A Zn atom (bonded to 4 O; 3.15 Å from the defect) at interstitial H (charge +1; as a hydroxyl; nearest metals In at 2.5 Å, Zn at 2.6 Å, Zn at 2.8 Å, Ga at 2.9 Å and Zn at 3.2 Å) in InGaZnO4 (amorphous, low density, 5.53 g/cm³) was studied in HSE06 on r2SCAN geometries (remark: such values missed their lab check; a learned potential made the glass), where its quadrupole coupling C_Q of ⁶⁷Zn equals 20.5 MHz.